Computed values

an O vacancy with added NH near the interface of orthorhombic HfO2(100) on amorphous SiO2, 0.3 Å into the orthorhombic HfO2 from interface 1
functional: r2SCAN
remark: one site in one model; a metastable level in HSE06; the same calculation in HSE06 missed its lab check
trap energy above the o-HfO2 valence band maximum, +1/0 transition: 0.47 eV